DFT results

formula  space group  system  method  remark  anisotropic component (A∥ − A_iso)/2 of the ⁹¹Zr hyperfine tensor [MHz]
m-zirconium(IV) oxide  -  point defect Fe_Zr, charge -1, spin 5/2, about C1 symmetry, nucleus: Zr with 7 O at 2.03 to 2.31 Å, 3.83 Å from the atom with the most spin  r2SCAN on HSE06 geometries  hardly checked against measurements for such a metal; the isotropic part lacks core polarization; in a test radical the isotropic part was over 25% off the all-electron value  -0.46
HfZrO4  Pc  Al on Zr's site, polar orthorhombic phase, Hf and Zr in alternate (001) planes, charge 0, spin 1/2, about C1 symmetry, nucleus: Zr with 7 O at 2.04 to 2.29 Å, 3.68 Å from the atom with the most spin  HSE06  a lower, rearranged state exists; the isotropic part lacks core polarization  0.14
monoclinic hafnium(IV) oxide  P2_1/c  point defect Zr_Hf, charge -1, spin 1/2, about C1 symmetry, nucleus: Zr with 7 O at 2.11 to 2.30 Å, part of the defect and with the most spin  r2SCAN on HSE06 geometries  hardly checked against measurements for such a metal; the orbital term is left out, and may be large; the isotropic part lacks core polarization; in a test radical the isotropic part was over 25% off the all-electron value  -10.7